Calculated properties

hydroxylated m-HfO$_2$($\bar{1}$11) surface (OH coverage: 2.3 nm⁻² terminal, 2.3 nm⁻² bridging), band of the O-H stretch of hydrogen-bonded OH bonded to two Hf (the lower in wavenumber of 2 such; one mode per cell) at the reacting site after the step O-H* + O-Hf(OH)3* → (O)2Hf(OH)2* + H2O (earlier: HfCl4 binds at O-H and loses Cl as HCl, then H2O replaces the grafted group's Cl with OH, releasing HCl (three times)), 1.3 nm² per periodic cell by rev-vdW-DF2 (remark: the product may have lower forms) -> average interatomic distance in the bonds that stretch 1.011 angstrom